Calculated properties

Formula & Case & Functional & Remark & Result \\
\hline
a 5-atom Ti cluster on bare Si(100), with buckled dimers (p(2×2)) & lowest flat-lying form & r²SCAN+rVV10 & an atom lies within the surface; the flat form isn't level & closest Ti···Ti contact within the cluster 2.70 Å; shortest distance to a surface Si atom 2.42 Å; net Hirshfeld spin moment of the cluster 3.8 μB; adhesion energy relative to the free cluster frozen in its supported geometry (positive = bound) 17.05 eV \\
a 5-atom Ti cluster on Cu(111) & lowest flat-lying form & r²SCAN+rVV10 & - & closest Ti···Ti contact within the cluster 2.57 Å; shortest distance to a surface Cu atom 2.50 Å; q$_{B}$(cluster) 2.88 e; net Hirshfeld spin moment of the cluster 0.0 μB; adhesion energy relative to the free cluster frozen in its supported geometry (positive = bound) 11.83 eV \\